Relaxed structures from a DFT study of the aqueous cleavage of the Si-Si bond of Si(OH)3-SiH2PH2 (a cluster model of phosphorus-doped silicon) by HF2⁻; 3 further explicit waters

They can include metastable forms and fragments. Learned potentials proposed many of the starting structures.

The reactants' complex (2 F, 14 H, 6 O, 1 P and 2 Si atoms, charge -1, singlet), relaxed in B3LYP-D4 in a continuum of water:
25
pbc="F F F"
O -0.84 -0.507 1.477
Si 0.149 -1.258 0.399
O -0.226 -0.811 -1.145
O 1.736 -0.942 0.708
Si -0.241 -3.549 0.619
P -2.386 -4.132 0.125
F 2.635 1.469 0.114
F 1.737 2.882 1.712
O -0.914 2.169 1.431
O -1.261 2.788 -1.245
O 1.04 1.461 -1.977
H -0.882 0.492 1.471
H 0.234 -0.026 -1.535
H 2.107 -0.046 0.501
H 0.643 -4.331 -0.29
H 0.023 -4.01 2.01
H -2.444 -3.377 -1.078
H -2.976 -3.116 0.925
H 2.162 2.252 0.989
H -1.086 2.416 0.49
H 0.005 2.468 1.597
H -0.451 2.35 -1.597
H -1.999 2.282 -1.617
H 1.725 1.542 -1.263
H 1.51 1.534 -2.821

The products' complex (2 F, 14 H, 6 O, 1 P and 2 Si atoms, charge -1, singlet), relaxed in B3LYP-D4 in a continuum of water:
25
pbc="F F F"
O -1.113 -1.008 1.254
Si -0.303 0.204 1.966
O 0.888 -0.315 2.94
O 0.162 1.379 0.949
Si -3.176 1.461 -1.139
P -1.262 1.061 -2.289
F 2.404 -1.644 -0.553
F -1.363 0.908 2.955
O 2.494 -2.176 1.951
O -0.121 -1.921 -1.018
O 2.229 0.92 -0.643
H -0.761 -1.378 0.389
H -4.1 0.327 -1.394
H 0.944 1.222 0.341
H -3.841 2.724 -1.551
H -2.87 1.524 0.308
H -0.667 2.325 -2.038
H -1.798 1.411 -3.558
H 1.971 1.15 -1.548
H 3.409 -2.062 2.249
H 2.507 -1.986 0.964
H -0.345 -1.179 -1.611
H 0.868 -1.845 -0.877
H 1.512 -1.023 2.599
H 2.333 -0.078 -0.646

An intermediate (2 F, 14 H, 6 O, 1 P and 2 Si atoms, charge -1, singlet), relaxed in B3LYP-D4 in a continuum of water:
25
pbc="F F F"
O 0.588 0.778 0.822
Si 0.23 -0.93 0.561
O 1.605 -1.028 -0.423
O -1.256 -0.56 -0.172
Si 0.25 -1.522 2.841
P -1.835 -1.995 3.656
F -0.082 -2.66 0.244
F -0.664 3.516 -1.714
O 1.483 0.438 -2.806
O -1.289 0.882 -2.55
O 1.375 2.504 -1.003
H -0.069 1.23 1.37
H 1.773 -1.936 -0.716
H -1.764 -1.354 -0.394
H 0.776 -0.471 3.762
H 1.054 -2.75 3.113
H -2.228 -2.814 2.563
H -2.447 -0.821 3.137
H 0.249 3.099 -1.385
H 0.506 0.546 -2.876
H 1.589 -0.141 -2.017
H -1.309 0.407 -1.686
H -1.221 1.826 -2.307
H 1.586 1.888 -1.75
H 1.1 1.866 -0.271

An intermediate (2 F, 14 H, 6 O, 1 P and 2 Si atoms, charge -1, singlet), relaxed in B3LYP-D4 in a continuum of water:
25
pbc="F F F"
O -2.131 2.324 -0.515
Si -1.11 1.451 -1.408
O -1.516 -0.1 -1.636
O 0.41 1.637 -0.837
Si 2.217 -2.183 -0.07
P 2.387 -0.671 -1.824
F -3.051 1.315 1.651
F -1.175 2.107 -2.88
O -1.271 -0.088 2.291
O -1.006 -1.85 0.332
O 0.871 1.374 1.876
H -2.514 1.947 0.332
H -1.351 -0.775 -0.923
H 1.116 1.04 -1.216
H 3.232 -3.243 -0.474
H 3.111 -1.399 0.879
H 1.79 -1.42 -2.871
H 3.709 -0.72 -2.342
H -0.435 0.471 2.194
H -1.194 -0.809 1.597
H -2.15 0.584 1.996
H -0.026 -2.108 0.254
H -1.502 -2.684 0.363
H 0.835 2.236 2.317
H 0.758 1.566 0.916
